Calculated properties

With r2SCAN, we obtain for an O atom (of a hydroxyl; neighbours Zn at 2.14 Å (which has 5 O), In at 2.18 Å (6 O), In at 2.37 Å (6 O); H at 0.967 Å; 0.97 Å from the defect) at interstitial H (charge +1; as a hydroxyl; nearest metals Zn at 2.5 Å, Zn at 2.6 Å, In at 2.7 Å, In at 2.8 Å and Ga at 2.9 Å) in non-crystalline In–Ga–Zn oxide with [In]:[Ga]:[Zn] = 1:1:2 (remark: not checked against measurements; a learned potential made the glass; includes a lasting rearrangement of the glass; without the cell's charged background, about 0.2 eV higher per unit of positive charge; with the core hole its sign may differ) an initial-state ΔBE(O 1s) vs. the O mean in the defect-free film of 0.96 eV and an initial-state chemical shift of the O 1s XPS binding energy from the same atom's defect-free value of 1.12 eV.
Calculations on germanium replacing yttrium (Ge_Y) in orthorhombic YF3 [No. 62] with HSE06 (remark: this method missed its lab check on levels) yield a zero-phonon line (ZPL) for hole capture at q = -2 of 8.61 eV, a dFC (hole capture, initial charge state -2) of 1.93 eV, an average phonon energy ⟨ħω⟩ for hole trapping at a defect of charge -2 of 41 meV, a lower bound on the HR factor for hole capture at charge -2 of 46.9, a classical barrier ΔEb for non-radiative hole capture in the -2 charge state of 5.78 eV and a PL peak position for radiative hole capture by the -2 charge state of 6.68 eV.
Calculations on the process e⁻ + GeCl2(OH)2 → GeCl2(OH) + OH⁻ (dissociative attachment, gas phase) with CCSD(T)//ωB97X-D3(BJ) (remark: not checked against measurements) yield a minimum energy thermochemically required for the reaction at 0 K of 2.60 eV.
Calculations on CH adsorbed on Ir(111) with an Zn precoverage of 15.5 nm⁻² (1.03 nm² cell) with r2SCAN+rVV10//rev-vdW-DF2 (remark: the same calculation in rev-vdW-DF2 missed its lab check on clean surfaces) yield an E_f (vs. CH4(g), H2(g)) of 2.87 eV and an adsorption energy penalty vs. the clean surface (positive = weaker binding) of 2.46 eV.
With HSE06-D3(BJ)//r2SCAN+rVV10, we obtain for the etch step (*Ge)(*GeH)2GeH + H2O(g) + H2O(g) → (*Ge)(*GeH)2Ge(OH) + H2(g) + H2O(g) (H2O replacing H, with a second H2O as the proton's relay) on (110)-oriented germanium in which every top surface atom carries one H atom (1.36 nm² cell) (remark: r2SCAN+rVV10 missed its lab check on barriers) a ΔE‡ relative to the adsorbed reactants of 1.80 eV, an E(TS) − E(separated reactants) of 1.31 eV and a reverse barrier height measured from the adsorbed product state of 1.63 eV.
With HSE06, we obtain for the fluorine–hydrogen complex (F_O–H_i) in rhombohedral perovskite LaAlO3 (in its lowest form at each charge) (remark: rough, as the host's stress is far from linear; it may have changed its form; not checked against measurements) a formation energy at -2% (001) biaxial strain relative to the unstrained crystal, q = 0 of 175 meV and a change in defect formation energy at +1% strain under uniaxial stress along [100] for charge state 0, most favorable orientation of -198 meV.
With scalar-relativistic r2SCAN, we obtain for an isolated neutral N–In atom pair (lowest electronic state found, the interaction energy over the bare nuclei's repulsion) (remark: not checked against measurements) a Coulomb screening function at an internuclear distance of 1.6 Å of 0.000392, a Coulomb screening function at an internuclear distance of 1.8 Å of -0.000418 and a Coulomb screening function at an internuclear distance of 2 Å of -0.000710.
With PBE0-D3(BJ)//ωB97X-D3(BJ), we obtain for gaseous WF5(NHMe) (name: pentafluoro(methylamido)tungsten) (remark: not checked against measurements; the ion is at best metastable) an adiabatic ionization potential of 9.51 eV.
With RPBE on r2SCAN+rVV10 geometries, we obtain for single Al adatom on suspended graphene with a 555-777 divacancy (3 pentagons, 3 heptagons) (remark: the same calculation in r2SCAN+rVV10 missed its lab check) a binding strength at the deepest site, measured from the isolated atom (positive if bound) of 2.07 eV, an energy at the top of the pass-through barrier, relative to the atom far from the sheet of 2.38 eV, an energy of the lowest-energy site referenced to the adatom on the pristine sheet of -1.42 eV and an energy of the penetration transition state referenced to the adatom on the pristine sheet of 3.03 eV.
Calculations on a Si atom (bonded to H and 3 C) of intact adsorbed SiHMe3 on Ru(0001) surface with a 1/4 ML p(2×2) oxygen adlayer in hcp hollow sites (coverage 0.99 per nm²) with RPBE ΔSCF on r2SCAN+rVV10 geometries (remark: not checked against measurements; at best metastable, as a reacted form is lower) yield a core-level Si 2p3/2 binding-energy shift (relative to Si bonded to H and 3 C in gaseous SiHMe3, after adding the adsorbate-free surface's work function) of -0.56 eV.
Calculations on a surface Si atom (bonded to 3 O, and to O of the adsorbate; 1.5 Å below the adsorbate-free surface's top heavy atom) beside reacted O3 (split into CH3O (with CH3 from the slab, with no bond to the surface) and O2 (on C and Si)) on a-SiO2 (4.1 Si-CH3/nm²) (coverage 0.69 per nm²) with r2SCAN on r2SCAN+rVV10 geometries (remark: one small patch, and a learned potential made the glass; other products may be lower) yield an initial-state Bader charge of Si (no core hole) of 3.20 e and a Bader charge of Si with the core hole (hole charge included) of 3.42 e.
Calculations on an O vacancy near the amorphous Al2O3/β-Ga2O3(-201) interface (0.7 Å into the amorphous Al2O3 from interface 2, at a site bonded to 2 Al + 2 Ga) with HSE06 (remark: one site in one model; a lower structure may be missing; this method missed its lab check; includes rebonding) yield a ΔQ (+2/0) of 6.1 amu^½ Å.